Simulation summary

When Nb3SeI3Cl4 in P3m1 is calculated with rev-vdW-DF2, the net magnetization is 0.0 μB/atom.